DFT results

Q: What does RPBE give for a (21-33) twin boundary in hcp hafnium (remark: the same calculation in r2SCAN missed its lab check; may depend on the cell's size)?
A: The γGB is 0.814 J/m².

Task: estimate the PBEsol result for the Σ11 (441)/(-2-25)[1-10] asymmetric tilt grain boundary in fcc Cu (remark: the same calculation in r2SCAN missed its lab check; a lower structure may exist; may depend on the cell's size).
Answer: γGB 0.758 J/m²

Q: What does RPBE give for the Σ3 (111)[1-10] symmetric tilt grain boundary in rock-salt TaC (remark: not checked against measurements; sensitive to the k-points)?
A: The γGB is 0.218 J/m².

Q: What does PBEsol give for the bcc Fe Σ13(510)[001] symmetric tilt GB (remark: the same calculation in r2SCAN missed its lab check)?
A: The γGB is 1.621 J/m².